Calculated properties

With r²SCAN, we obtain for B1 Pd2 Rh1 Sr1 [P4/mmm] a unscreened plasma energy of free electrons of 3.09 eV, a least unscreened plasma energy over polarisations of 2.87 eV, a lowest plasmon of 13.18 eV, an interband onset of 0.53 eV, a plasmonic quality −ε1/ε2 at 633 nm of 0.08 and a sunlight absorbed by an opaque piece of 45 %.
Calculations on Au1 Nb2 S4 [P3m1] with r²SCAN+rVV10 yield an absorption of a small sphere in water (400 to 700 nm) of 6.8 μm²/μm³ and an absorption of a small sphere in water (700 to 1350 nm) of 2.7 μm²/μm³.